DFT results

compound & symmetry & method & result \\
\hline
Rh4PdGa3 & P4/mmm & DFT-r2SCAN & free-carrier plasma energy without interband screening 3.83 eV; smallest principal Drude plasma energy ħω_p 3.73 eV; energy of the lowest plasmon mode 18.58 eV; plasmonic FOM (−Re ε/Im ε) at 633 nm 0.06; solar energy absorption of an opaque layer 42 %; daylight transmittance of a 10 nm film 22 % \\
Mn$_3$Cr$_3$Nb$_2$O$_{16}$ & P1 & r2SCAN+U & bulk modulus K 132 GPa \\
Sr$_3$Ir$_4$Si$_4$ & Immm & DFT-r2SCAN & density of states at the Fermi level with spin-orbit coupling 0.38 per eV per atom \\
Sc$_2$PtAl & P4/mmm & DFT-r2SCAN & calculated band gap with SOC 0.00 eV \\
cobalt metaphosphate & C2/c & r2SCAN+U shifted to the HSE06 gap & refractive index (589 nm, 8° from c) 1.65; RI at 589 nm (along b) 1.68; refractive index at 589 nm nearly normal to the bc plane 1.69 \\
Cu4SbP10 & R3m & DFT-r2SCAN & E$_{form}$ -0.13 eV/atom \\
SrPd$_2$P$_3$ & P2$_1$/c & r2SCAN with spin–orbit coupling & valence-band spin-splitting energy 0.00 meV; valence-band spin-splitting strength α$_v$ 0.00 eV Å; conduction-band spin splitting 0.00 meV; spin-splitting strength α in the conduction band 0.00 eV Å \\
LaRh$_4$O$_8$ & R-3m & DFT-r2SCAN & O 2p orbital occupancy per atom 4.8; O 2p-band center vs. E$_F$ (occupied states) -4.52 eV \\
TlICl2 & P63/mmc & r2SCAN+rVV10 & electron effective mass m$_n$* (density of states) 2.6 mₑ; effective DOS N$_c$ (T = 300 K) 1.1e+20 per cm³; energy of the next conduction band above the lowest one 0.34 eV; hole mass 2.3 mₑ; hole DOS mass m$_{dh}$ 4.4 mₑ; valence band effective density of states N$_v$ at room temperature 2.3e+20 per cm³ \\
NiSe$_2$Br & C2/m & r2SCAN+rVV10 & avg. Bader vol. (Ni) 10.2 Å^3; avg. Bader vol. (Se) 23.8 Å^3; avg. Bader vol. (Br) 32.1 Å^3 \\
(NH$_4$)$_2$ReCl$_6$ & Fm-3m & DFT-HSE06 & calculated minimum vertical gap between the valence and conduction bands 2.98 eV \\
Ca3AlAs3 & Cmce & r2SCAN+rVV10 & Al 3p orbital occupancy per atom 2.0; As 4s orbital occupancy per atom 1.6; VBM-referenced center of mass of the occupied As 4s partial DOS -9.90 eV; As 4p orbital occupancy per atom 4.6; VBM-referenced center of mass of the occupied As 4p partial DOS -1.62 eV \\
Sm$_2$Pd$_2$Cd & P4/mbm & DFT-r2SCAN & Sm 5d PDOS at E$_F$ (states/eV/Sm atom) 1.05; Pd 4d PDOS at E$_F$ (states/eV/Pd atom) 0.12; Cd 4d PDOS at E$_F$ (states/eV/Cd atom) 0.008 \\
Mg$_2$Ag$_2$Au$_3$ & C2/m & DFT-r2SCAN & imaginary part of the interband dielectric function at 3 eV 6.2; imaginary part of the interband dielectric function at 5 eV 3.7 \\
AgMgMnCl$_6$ & P-31c & r2SCAN+U & E$_{form}$ -1.41 eV/atom \\
KCdPuTe$_3$ & Cmcm & r2SCAN+rVV10 & magnetic polarization J 0.28 T \\
Mg$_2$Pd$_2$Sn & Immm & DFT-r2SCAN & Pd 4d PDOS at E$_F$ (states/eV/Pd atom) 0.21; Sn 5s PDOS at E$_F$ (states/eV/Sn atom) 0.059; Sn 5p PDOS at E$_F$ (states/eV/Sn atom) 0.70 \\
Li$_4$CrSbO$_6$ & C2 & DFT-HSE06 & largest sphere-integrated Cr moment magnitude 2.46 μB \\
Cs2NaMnO4 & P21/m & r2SCAN+U shifted to the HSE06 gap & RI at 589 nm (along b) 1.84; principal refractive index at 589 nm (10° from a) 1.85; refractive index (589 nm, 13° from c) 1.88 \\
NiIr3 & I4/mmm & DFT-r2SCAN & shortest Ni–Ir distance 2.65 angstrom; minimum Ir–Ir interatomic distance 2.66 angstrom \\
Rh$_2$AuIn$_2$ & P4/mbm & DFT-r2SCAN & E$_{form}$ -0.32 eV/atom \\
MgV$_3$Ru$_4$ & P4/mmm & DFT-r2SCAN & shortest V–Ru distance 2.49 angstrom; shortest Mg–Ru distance 2.76 angstrom \\
NpO2Br2 & I4/mmm & r2SCAN+rVV10 & electron effective mass m$_n$* (density of states) 7.5 mₑ; effective DOS N$_c$ (T = 300 K) 5.1e+20 per cm³; energy of the next same-spin conduction band above the lowest conduction band 0.00 eV; hole mass 1.6 mₑ; hole DOS mass m$_{dh}$ 3.1 mₑ; valence band effective density of states N$_v$ at room temperature 1.4e+20 per cm³ \\
K$_2$EuO$_3$ & C2/c & DFT-r2SCAN & magnetic polarization J 0.56 T \\